DFT results

Compound; System; Theory; Remark; O K-edge absorption onset shift relative to the same atom without the defect [eV]; Centre-of-gravity shift of the O K-edge absorption spectrum with respect to the same atom in the defect-free cell [eV]
InGaZnO4 (amorphous, low density, 4.75 g/cm³); "O atom (neighbours Ga at 1.81 Å (which has 3 O), Ga at 1.91 Å (4 O), In at 2.22 Å (5 O); 3.14 Å from the defect) at an O vacancy (charge +2; the missing O was bonded to 1 In and 1 Ga; nearest metals In at 2.4 Å, Ga at 2.5 Å, In at 3.0 Å, Ga at 3.3 Å and Zn at 3.3 Å)"; r²SCAN with a full core hole; "such values missed their lab check; a learned potential made the glass; includes a lasting rearrangement of the glass"; -0.41; -0.10